Simulation summary

With RPBE//PBE0-D3(BJ), we obtain for the gas-phase reaction Ta((CH3)3CN)(N(CH3)2)3 → Ta((CH3)3CN)(CH3NCH2)(N(CH3)2) + HN(CH3)2 (remark: not checked against measurements) an enthalpy change for the reaction at 298 K of 202.9 kJ mol⁻¹. With PBE0-D3(BJ), we obtain for the gas-phase reaction ZnH2 + H2O → ZnH(OH) + H2 (remark: not checked against measurements) a ΔH(298 K) of reaction of -32.1 kJ mol⁻¹ and an entropy change of the reaction at 298 K and 1 bar of -8 J/(mol K). Calculations on the homogeneous gas-phase protolytic reaction between SiF₄ and HCOOH producing SiF₃OCHO and HF with PBE0-D3(BJ)//ωB97X-D3(BJ) yield a molar reaction enthalpy Δ_rH at T = 298 K of 55.6 kJ mol⁻¹. Calculations on the gas-phase reaction CH3NCCH2 → CH2CN + CH3 with RPBE//PBE0-D3(BJ) yield an enthalpy change for the reaction at 298 K of 203.5 kJ mol⁻¹.